We ran DFT (r2SCAN) on slip by 1/6[11-2] on (111) in Ag (Fm-3m) (under 2% compressive biaxial strain in the plane) (remark: not checked against measurements) and found that its unstable stacking fault energy γ_usf with relaxation only normal to the slip plane is 91.3 mJ/m², its normalised shear displacement at the peak of the γ-line, out-of-plane relaxation only is 0.52, its peak restoring shear stress from the GSFE curve, normal-only relaxation is 1.68 GPa and its GSFE at full slip (normal relaxation only) is 16.2 mJ/m².
We ran LDA on r2SCAN geometries on glide on (111) with slip vector 1/2[1-10] in GaP (F-43m, no. 216) (in the shuffle set) (remark: not checked against measurements) and found that its unstable stacking-fault energy, also relaxed sideways is 1313 mJ/m².
When glide on (10-10) with slip vector 1/3[-12-10] in InN (P63mc, no. 186) (between atomic planes 2.05 Å apart, with 2×10²⁰ free holes per cm³) is calculated with HSE06 on r2SCAN geometries (remark: not checked against measurements; the cell has little or no gap), the unstable stacking fault energy γ_usf with relaxation only normal to the slip plane is 1636 mJ/m².
When glide on (111) with slip vector 1/6[11-2] in ZnSe (F-43m, no. 216) (in the glide set, with 10×10²⁰ free electrons per cm³) is calculated with PBEsol on r2SCAN geometries (remark: not checked against measurements), the unstable stacking fault energy γ_usf with relaxation only normal to the slip plane is 741 mJ/m² and the GSFE at full slip (normal relaxation only) is 30.2 mJ/m².
When glide on (001) with slip vector 1/2[110] in ZrN (Fm-3m, no. 225) is calculated with DFT (r2SCAN) (remark: not checked against measurements), the unstable stacking fault energy γ_usf with relaxation only normal to the slip plane is 2595 mJ/m², the normalised shear displacement at the peak of the γ-line, out-of-plane relaxation only is 0.5 and the peak restoring shear stress from the GSFE curve, normal-only relaxation is 30.20 GPa.
We ran RPBE on r2SCAN geometries on glide on (110) with slip vector 1/2[1-10] in Cu (Fm-3m, no. 225) (remark: not checked against measurements) and found that its unstable stacking fault energy γ_usf with relaxation only normal to the slip plane is 635 mJ/m².
We ran LDA on r2SCAN geometries on slip by 1/2[11-1] on (112) in CoAl (Pm-3m) (remark: not checked against measurements) and found that its unstable stacking fault energy γ_usf with relaxation only normal to the slip plane is 1488 mJ/m² and its GSFE at full slip (normal relaxation only) is 1572 mJ/m².
When glide on (0001) with slip vector 1/3[2-1-10] in SiC (P63mc, no. 186) (4H polytype, in the shuffle set, under 2% tensile biaxial strain in the plane) is calculated with DFT (r2SCAN) (remark: not checked against measurements), the unstable stacking fault energy γ_usf with relaxation only normal to the slip plane is 4312 mJ/m², the normalised shear displacement at the peak of the γ-line, out-of-plane relaxation only is 0.5 and the peak restoring shear stress from the GSFE curve, normal-only relaxation is 44.26 GPa.
When glide on (0001) with slip vector 1/3[2-1-10] in BeO (P63mc, no. 186) (in the shuffle set) is calculated with LDA on r2SCAN geometries (remark: not checked against measurements), the unstable stacking-fault energy, also relaxed sideways is 2648 mJ/m².
When glide on (0001) with slip vector 1/3[1-100] in ZnO (P63mc, no. 186) (in the glide set, with 2×10²⁰ free holes per cm³) is calculated with DFT (r2SCAN) (remark: not checked against measurements), the unstable stacking fault energy γ_usf with relaxation only normal to the slip plane is 1003 mJ/m², the normalised shear displacement at the peak of the γ-line, out-of-plane relaxation only is 0.5, the peak restoring shear stress from the GSFE curve, normal-only relaxation is 17.53 GPa and the GSFE at full slip (normal relaxation only) is 67.8 mJ/m².
We ran DFT (r2SCAN) on glide on (10-11) with slip vector 1/3[-12-10] in Sc (P63/mmc, no. 194) (remark: not checked against measurements) and found that its unstable stacking fault energy γ_usf with relaxation only normal to the slip plane is 544 mJ/m², its normalised shear displacement at the peak of the γ-line, out-of-plane relaxation only is 0.5 and its peak restoring shear stress from the GSFE curve, normal-only relaxation is 5.68 GPa.
When slip by 1/2[1-10] on (111) in TiAl (P4/mmm) (under 3% tensile strain along the plane's normal, counting the work against that constant stress) is calculated with LDA on r2SCAN geometries (remark: not checked against measurements), the unstable stacking-fault energy, also relaxed sideways is 504 mJ/m².
When glide on (110) with slip vector 1/2[1-10] in TiC (Fm-3m, no. 225) (under 2% tensile biaxial strain in the plane) is calculated with LDA on r2SCAN geometries (remark: not checked against measurements), the unstable stacking fault energy γ_usf with relaxation only normal to the slip plane is 2558 mJ/m².
We ran LDA on r2SCAN geometries on glide on (111) with slip vector 1/2[1-10] in Al (Fm-3m, no. 225) (remark: not checked against measurements) and found that its unstable stacking fault energy γ_usf with relaxation only normal to the slip plane is 353 mJ/m².
When slip by 1/2[110] on (001) in InP (F-43m) (between atomic planes 1.48 Å apart) is calculated with DFT (r2SCAN) (remark: not checked against measurements), the unstable stacking fault energy γ_usf with relaxation only normal to the slip plane is 1945 mJ/m², the normalised shear displacement at the peak of the γ-line, out-of-plane relaxation only is 0.5 and the peak restoring shear stress from the GSFE curve, normal-only relaxation is 16.41 GPa.
We ran DFT (r2SCAN) on glide on (10-10) with slip vector 1/3[-12-10] in GaAs (P63mc, no. 186) (between atomic planes 1.15 Å apart, between its closer planes) (remark: not checked against measurements) and found that its unstable stacking fault energy γ_usf with relaxation only normal to the slip plane is 1812 mJ/m², its normalised shear displacement at the peak of the γ-line, out-of-plane relaxation only is 0.5 and its peak restoring shear stress from the GSFE curve, normal-only relaxation is 21.75 GPa.